DFT results

Compound  Method  Remark  Thermochemical threshold energy at 0 K [eV]
reaction NbO2(OH)(g) + e⁻ → NbO2⁺(g) + OH(g) + 2e⁻  PBE0-D3(BJ)//ωB97X-D3(BJ)  not checked against measurements  12.70